First-principles data

Q: What does r²SCAN+rVV10 give for K3Ce2ThSe6 (C2/m, monoclinic)?
A: The mean net atomic charge of K from Bader analysis is 0.79 e, the mean net atomic charge of Ce from Bader analysis is 1.73 e, the mean net atomic charge of Th from Bader analysis is 2.18 e and the mean net atomic charge of Se from Bader analysis is -1.34 e.

Task: estimate the DFT-r2SCAN result for YGa6Al (P4/mmm, tetragonal).
Answer: mean net atomic charge of Y from Bader analysis 1.51 e, mean net atomic charge of Ga from Bader analysis -0.38 e and mean net atomic charge of Al from Bader analysis 0.80 e

Q: What does DFT-r2SCAN give for Y2Fe7 (R-3m, rhombohedral)?
A: The mean net atomic charge of Y from Bader analysis is 1.54 e and the mean net atomic charge of Fe from Bader analysis is -0.44 e.

Q: What does DFT-r2SCAN give for PtHg4 (Im-3m, cubic)?
A: The mean net atomic charge of Pt from Bader analysis is -0.40 e and the mean net atomic charge of Hg from Bader analysis is 0.10 e.

Q: What does DFT-r2SCAN give for Nb4AlC2S (P-6m2, hexagonal)?
A: The mean net atomic charge of Nb from Bader analysis is 1.33 e, the mean net atomic charge of Al from Bader analysis is -0.31 e, the mean net atomic charge of C from Bader analysis is -1.88 e and the mean net atomic charge of S from Bader analysis is -1.25 e.

Task: estimate the DFT-r2SCAN result for HfV3C2As2 (P3m1).
Answer: mean net atomic charge of Hf from Bader analysis 1.72 e, mean net atomic charge of V from Bader analysis 1.36 e, mean net atomic charge of C from Bader analysis -1.86 e and mean net atomic charge of As from Bader analysis -1.03 e

Q: What does DFT-r2SCAN give for half-Heusler ScPdBi (F-43m)?
A: The mean net atomic charge of Sc from Bader analysis is 1.60 e, the mean net atomic charge of Pd from Bader analysis is -1.16 e and the mean net atomic charge of Bi from Bader analysis is -0.44 e.

Q: What does DFT-r2SCAN give for TaNiPdPt (I-4m2, tetragonal)?
A: The mean net atomic charge of Ta from Bader analysis is 1.63 e, the mean net atomic charge of Ni from Bader analysis is -0.14 e, the mean net atomic charge of Pd from Bader analysis is -0.50 e and the mean net atomic charge of Pt from Bader analysis is -1.00 e.

Q: What does DFT-r2SCAN give for RaMg3Pb2 (C2/m, monoclinic)?
A: The mean net atomic charge of Ra from Bader analysis is 1.29 e, the mean net atomic charge of Mg from Bader analysis is 1.26 e and the mean net atomic charge of Pb from Bader analysis is -2.54 e.

Q: What does DFT-r2SCAN give for Ag3ZnF8 (Cm)?
A: The mean net atomic charge of Ag from Bader analysis is 1.28 e, the mean net atomic charge of Zn from Bader analysis is 1.53 e and the mean net atomic charge of F from Bader analysis is -0.67 e.

Q: What does r²SCAN+U give for CeMoO4Cl (Pc, monoclinic)?
A: The mean net atomic charge of Ce from Bader analysis is 2.25 e, the mean net atomic charge of Mo from Bader analysis is 2.84 e, the mean net atomic charge of O from Bader analysis is -1.08 e and the mean net atomic charge of Cl from Bader analysis is -0.75 e.

Task: estimate the DFT-r2SCAN result for MoCoGe (Pnma, orthorhombic).
Answer: mean net atomic charge of Mo from Bader analysis 0.66 e, mean net atomic charge of Co from Bader analysis -0.25 e and mean net atomic charge of Ge from Bader analysis -0.41 e

Q: What does DFT-r2SCAN give for PdCu6Au12 (R-3, rhombohedral)?
A: The mean net atomic charge of Pd from Bader analysis is 0.07 e, the mean net atomic charge of Cu from Bader analysis is 0.37 e and the mean net atomic charge of Au from Bader analysis is -0.19 e.

Q: What does r²SCAN+rVV10 give for KOsCl6 (R-3, rhombohedral)?
A: The mean net atomic charge of K from Bader analysis is 0.89 e, the mean net atomic charge of Os from Bader analysis is 1.72 e and the mean net atomic charge of Cl from Bader analysis is -0.44 e.

Task: estimate the r²SCAN+rVV10 result for Ce2H2BrCl3 (P3m1, trigonal).
Answer: mean net atomic charge of Ce from Bader analysis 1.95 e, mean net atomic charge of H from Bader analysis -0.58 e, mean net atomic charge of Br from Bader analysis -0.64 e and mean net atomic charge of Cl from Bader analysis -0.70 e

Task: estimate the r²SCAN+rVV10 result for Ag7SnTe6 (R3, rhombohedral).
Answer: mean net atomic charge of Ag from Bader analysis 0.15 e, mean net atomic charge of Sn from Bader analysis 0.81 e and mean net atomic charge of Te from Bader analysis -0.32 e